Simulation summary

At the r2SCAN+rVV10 level, NaCa2Al4(CO3)4(OH)8Cl (P4/nmm) shows an effective hole mass parallel to the ab plane of 5.2 mₑ and a m*h,∥c of 16 mₑ. At the r2SCAN+rVV10 level, Cs2Li2TiTe4 (C222, orthorhombic) shows a hole effective mass along [010] of 0.63 mₑ, a m*h,∥c of 0.72 mₑ and an a-axis hole effective mass of 1.0 mₑ. According to r2SCAN+rVV10, C3H8N10O4 (P-1) has a hole effective mass at 3° from [110] of 4.3 mₑ and a hole effective mass at 19° from [1−1−1] of 48 mₑ. According to r2SCAN+U, AlWO4 (P2_1/c, monoclinic) has a hole effective mass along [010] of 4.5 mₑ, a mh* (4° from c) of 5.7 mₑ and a hole effective mass mh* at 4° from the (100) normal of 38 mₑ. According to r2SCAN+rVV10, C7H6S5 (P-1, triclinic) has a hole effective mass mh* at 9° from [010] of 2.5 mₑ, a hole effective mass at 27° from [101] of 4.3 mₑ and a hole effective mass at 15° from [10−1] of 16 mₑ. According to r2SCAN+rVV10, OsC3O3Cl2 (C2/m, monoclinic) has an a-axis hole effective mass of 2.8 mₑ and a hole effective mass along [010] of 12 mₑ. According to r2SCAN, Tl2UF8 (I4/mmm, tetragonal) has an effective hole mass parallel to the ab plane of 1.6 mₑ and a m*h,∥c of 1.3 mₑ. According to r2SCAN, LiCuIn2S4 (I-4, tetragonal) has an effective hole mass parallel to the ab plane of 1.4 mₑ and a m*h,∥c of 1.8 mₑ. According to r2SCAN+rVV10, La3AlTe6 (Cmc2_1, orthorhombic) has an a-axis hole effective mass of 0.35 mₑ, a m*h,∥c of 1.2 mₑ and a hole effective mass along [010] of 4.3 mₑ. At the r2SCAN+U level, LiGd2MoO6 (C2/m, monoclinic) shows a hole effective mass along [010] of 2.1 mₑ. At the r2SCAN level, RbTlF4 (Pbcm, orthorhombic) shows a m*h,∥c of 2.0 mₑ, a hole effective mass along [010] of 4.3 mₑ and an a-axis hole effective mass of 8.2 mₑ. At the r2SCAN level, lithium phosphate monobasic (LiH2PO4) (Pna2_1, orthorhombic) shows a m*h,∥c of 1.8 mₑ.